First-principles data

diamond cubic Si [Fd-3m], Ge on Si's site next to interstitial C, charge -1, Cs symmetry, local vibrational mode: the highest of 2; RPBE at r2SCAN's lattice; harmonic vibrational frequency (64-site supercell, single k-point): 1002 1/cm
amorphous SiO2 with 4.1 OH per nm², band of the O-H stretch of hydrogen-bonded OH bonded to Si (the higher in wavenumber of 2 such; one mode per cell) at the reacting site before the step O-SiHCl2* + H2O → O-SiHCl(OH)* + HCl (earlier: SiHCl3 binds at O-H and loses Cl as HCl), 1.5 nm² cell; rev-vdW-DF2 (remark: such values missed their lab check in r2SCAN+rVV10; one small patch, and a learned potential made the glass); band position (harmonic approximation): 3401 1/cm
β-Si3N4(0001) (NH2: 6.0 nm⁻², NH: 6.0 nm⁻²), band of the rock of CH3 bonded to Si (the highest in wavenumber of 4 such; 2 modes per cell) at the reacting site after the step N-H* + SiMe3(NMe2) → N-SiMe2(NMe2)* + CH4, supercell cross-section 1.5 nm²; r2SCAN+rVV10 (remark: such values missed their lab check in r2SCAN+rVV10; the product may have lower forms); harmonic vibrational frequency (intensity-weighted average): 848 1/cm; ω_harm (D in place of H): 745 1/cm
monoclinic HfO2 [P21/c], N on O's site next to N on O's site, charge +4, at a 3-fold site of O, C1 symmetry, local vibrational mode: the only one, mainly a stretch of N-N; RPBE at r2SCAN's lattice (remark: its lab check passed, but had no case like this); harmonic wavenumber ν̃: 2138 1/cm
sapphire (Al2O3), complex of hydrogen in an interstitial position and an oxygen vacancy defect, charge -3, C1 symmetry, local vibrational mode: the highest of 3; RPBE at r2SCAN's lattice; harmonic wavenumber ν̃: 1852 1/cm